tetragonal PbTiO₃ (P4mm), Sr_Ti center by DD-RSH-CAM -> closest strontium–oxygen distance, charge state 0 2.33 angstrom, strontium displacement from the lattice site in the 0 charge state 0.22 angstrom, closest strontium–oxygen distance, charge state -2 2.26 angstrom, strontium displacement from the lattice site in the -2 charge state 0.23 angstrom
wurtzite AlN, Be_Al-Y_Al complex, in its lowest form at each charge by HSE06 hybrid DFT (remark: not checked against measurements) -> Ω_rel at q = 0 6.8 Å³, rate of change of formation energy with (001) in-plane biaxial tensile strain at charge 0 -157 meV/%, lowest slope of formation energy vs. tensile strain among defect orientations, uniaxial stress along [100], charge 0 -86 meV/%, dE_f/dε for uniaxial stress ∥ [100] (ε > 0 in tension, q = 0, max. over orientations) -29 meV/%
α-quartz SiO2 (P3221), C on O's site next to interstitial K, net spin 1 μB at charge 0 and 0 μB at charge -1 by HSE06 hybrid DFT (remark: such values missed their lab check) -> FWHM at 0 K of the luminescence from electron capture by a centre of charge 0 0.69 eV, PL FWHM (0 K, hole capture, initial charge -1) 0.69 eV
MgZnO2 (Pmc21) with Nb on 3.12% of the Mg sites (6.6×10²⁰ cm⁻³), ordered alloy, periodic array of neutral dopants, at the undoped r2SCAN lattice, no spin-orbit coupling by TASK on r2SCAN geometries (remark: not checked against measurements) -> E_F − E_C 0.679 eV
the aqueous cleavage of the Si-N bond of Si(OH)2F-NHSiH3 (a cluster model of silicon nitride) by HO2⁻ (keeping its O-O bond), 3 further explicit waters, etchant at 1 mol/L, associative path by LC-ωPBE-D3(BJ)/SMD//B3LYP-D4 (remark: this method missed its lab check; ωB97M-V's Si-N barriers are far below those from measured etch rates) -> Gibbs energy of activation at 25 °C taken as the largest increase from the reactants or any preceding minimum 44.6 kJ/mol, log₁₀(k_TST/s⁻¹) per bond (25 °C, [etchant] = 1 M) 5.0
W diffusion along the Σ3 (111)[1-10] symmetric tilt grain boundary in bcc Mo by RPBE (remark: the same calculation in r2SCAN missed its lab check) -> segregation energy relative to the most stable site in bulk Mo (negative = favourable) 0.00 eV
hydroxylated monoclinic HfO2(-111), with 2.3 terminal OH, 2.3 bridging OH and 2.3 H2O per nm², Sn atom (in C6H18N3Sn; bonded to 3 N, and to 3 O of the surface) of the adsorbed product of the step O-H* + Sn(NMe2)4 → O-Sn(NMe2)3* + HNMe2, coverage 0.76 per nm² by r2SCAN ΔSCF on r2SCAN+rVV10 geometries (remark: its lab check passed, but had no case like this; its calibration, in a metal, may not carry over; the product may have lower forms) -> BE(Sn 3d5/2) relative to E_vac of the surface prior to adsorption (single-line experimental calibration) 491.08 eV
the reaction CH2CCH* → CH2* + CHC* on Al-terminated NiAl(100) by rev-vdW-DF2 (remark: not checked against measurements) -> ΔE_rxn (species adsorbed separately) 0.27 eV
ordered Hf₀.₅Zr₀.₅O₂ (Pc), Si_Hf-W_Hf complex, an ordered alloy, in its lowest form at each charge by DD-r2SCAN (remark: not checked against measurements) -> V_rel (q = +2, E_F = VBM) -5.0 Å³, defect relaxation volume in charge state +2 at E_F = E_CBM -0.7 Å³, biaxial strain coefficient of the formation energy ((001) plane, tensile strain positive) in charge state +2, Fermi energy at the valence-band maximum -28 meV/%, first derivative of the defect formation energy with respect to tensile strain, [100] uniaxial stress, q = +2, Fermi level pinned at the top of the valence band -113 meV/%
clean β-Ga₂O₃(010) surface, surface Ga atom (bonded to 4 O; 0.1 Å below the adsorbate-free surface's top heavy atom; one of 2 alike) beside reacted SiHMe3 (split into C3H9Si (on O) and H (on Ga)), coverage 0.73 per nm² by HSE06 ΔSCF on r2SCAN+rVV10 geometries (remark: its lab check passed, but had no case like this; the surface is metastable, as it has a lower form; other products may be lower) -> Ga 2p3/2 BE shift from the substrate signal 0.05 eV
bond scission in SiCl₄* yielding SiCl₃* + Cl* on Si-terminated NbSi₂(101̄2) after adsorption of an additional 13.7 Si atoms nm⁻², 1.53 nm² cell by r2SCAN+rVV10//rev-vdW-DF2 (remark: the same calculation in rev-vdW-DF2 missed its lab check on clean surfaces' barriers; the layer has a lower arrangement that the search missed; it binds differently on the clean surface) -> TS energy shift, covered minus clean surface, gas-referenced -0.12 eV
OH-terminated α-Al₂O₃(11̄02) with 4.1 terminal OH nm⁻² and 4.1 bridging OH nm⁻², band of the bend of OH bonded to three Al (the 3rd highest in wavenumber of 4 such; one mode per cell) at the reacting site after the step O-H* + SiMe3(NMe2) → O-SiMe3* + HNMe2, 1.2 nm² cell by rev-vdW-DF2 (remark: such values missed their lab check in r2SCAN+rVV10; the product may have lower forms) -> vibrational frequency in the harmonic approximation 1090 1/cm
breakdown of CH₃C(CH)O already adsorbed on platinum (111) into CH₃CO* and CH* by optB88-vdW//rev-vdW-DF2 (remark: the same calculation in rev-vdW-DF2 missed its lab check) -> intrinsic activation energy of the surface step, from the adsorbed reactant 0.90 eV
zincblende Si₀.₅Ge₀.₅, P_Ge-V_Si complex, an ordered alloy, net spin 1 μB at charge 0 and 2 μB at charge -1 by DD-r2SCAN (remark: the spin is unsure; such values missed their lab check) -> Franck–Condon relaxation energy in charge state 0 after a vertical transition from charge state -1 0.13 eV, Huang–Rhys factor on the q = 0 potential energy surface, starting from the q = -1 structure 13, effective harmonic phonon energy of the q = 0 potential energy curve in the 0/-1 configuration coordinate diagram 10 meV, Franck–Condon relaxation energy in charge state -1 after a vertical transition from charge state 0 0.15 eV, Huang–Rhys factor on the q = -1 potential energy surface, starting from the q = 0 structure 14, effective harmonic phonon energy of the q = -1 potential energy curve in the 0/-1 configuration coordinate diagram 10 meV
outward diffusion of O at the Si-terminated MnP-type RhSi(011) surface, axes b < a < c, the most weakly bound atom of an adsorbed layer of 5.1 O atoms/nm² (4 per cell), with the others left on the surface, from its most stable site up to 2.15 Å deep to that on the surface by RPBE on rescaled rev-vdW-DF2 geometries (remark: not checked against measurements; the saddle leads to a state with a displaced host atom) -> overall activation energy (no ZPE) 0.44 eV
B2 Ti1 (P6/mmm), Cᵢ center, another low site, C next to 4 B and 2 Ti, 1.54 Å from the nearest ideal Ti site by PBEsol on rescaled r2SCAN geometries (remark: not checked against measurements) -> energy relative to r2SCAN's most stable site (C next to 2 B, host B displaced off the lattice sites), without zero-point energy -0.20 eV
hydroxylated m-ZrO₂(001) (7.5 μ-OH per nm²), band of the rock of CH3 bonded to Si (the highest in wavenumber of 3 such; 3 modes per cell) at the reacting site after the step O-H* + SiMe3(NMe2) → O-SiMe3* + HNMe2, 1.1 nm² cell by rev-vdW-DF2 (remark: not checked against measurements; the product may have lower forms) -> IR band intensity per simulation cell (electric field along the surface normal) 27 km/mol
complex of Al(C₂H₅)₃ with atomic bromine that precedes the gas-phase abstraction yielding Al(CH₃CH)(C₂H₅)₂ and HBr, doublet by PBE0-D3(BJ)//ωB97X-D3(BJ) (remark: not checked against measurements) -> enthalpy at 298 K with respect to the infinitely separated reactants -185.3 kJ/mol
second intermediate in the aqueous cleavage of the Si-C bond of SiF3-CH2CH2SiH3 (a cluster model of SiC or SiCO) by HF2⁻, 3 further explicit waters, etchant at 1 mol/L, associative path; at this point: adduct by B3LYP-D4/C-PCM -> silicon–carbon separation along the bond to the leaving group 1.923 angstrom
hafnon (HfSiO₄), La_Hf center, charge +1, spin 1, about C1 symmetry, nucleus: Hf with 8 O at 2.04 to 2.29 Å, 2.08 Å from the atom with the most spin, mean of 2 alike by HSE06 hybrid DFT (remark: the defect's images may have set the spin's place) -> atomic spin population (Voronoi partitioning) -0.013 electrons, l = 1 component of the spin population in the atom's PAW sphere -0.001 electrons, d-orbital spin population in the atom's PAW sphere -0.013 electrons
tetragonal GeO₂, Agᵢ center by HSE06 hybrid DFT (remark: a lower state may be missing; this method missed its lab check on levels) -> zero-phonon line energy E_ZPL for capture of an electron by the defect with charge +2 2.13 eV, Franck–Condon relaxation energy on electron trapping by the +2 charge state 1.27 eV, mean phonon energy E_ph for capture of an electron by the +2 charge state 67 meV, classical barrier for electron capture by multiphonon emission at a center of charge +2 0.15 eV, peak photon energy emitted if electron capture by the +2 charge state is radiative 0.86 eV, FWHM at 300 K of the luminescence from electron capture by a centre of charge +2 0.74 eV
monoclinic (P21/c) ZrO2 with Y on 6.25% of the cation sites and Cl on 3.12% of the anion sites, stress-free, one quasi-random Zr30Y2O62Cl2 cell by r2SCAN+rVV10 (remark: not checked against measurements) -> total energy difference with respect to the polar Pca2_1 polymorph -42.1 meV per formula unit
Ti(N(CH3)2)2Cl adsorbed on Si/Ti-terminated C54-TiSi2(131) (axes a < b < c) by r2SCAN+rVV10//rev-vdW-DF2 (remark: the same calculation in rev-vdW-DF2 missed its lab check) -> formation energy with Ti(s), CH₄(g), NH₃(g), HCl(g) and H₂(g) as reference species -2.08 eV
aqueous cleavage of the Si-H bond of Si(OSiH3)2(SiH3)-H (a cluster model of silicon's native oxide) by acid hydrolysis with H3O⁺, 3 further explicit waters, etchant at 1 mol/L, direct path with no adduct by PBE0-D3(BJ)/SMD//B3LYP-D4 (remark: this method missed its lab check; probably too high, as the hydronium must stay beside the bond) -> Gibbs energy of activation at 25 °C taken as the largest increase from the reactants or any preceding minimum 115.3 kJ/mol, log₁₀(k_TST/s⁻¹) per bond (25 °C, [etchant] = 1 M) -7.4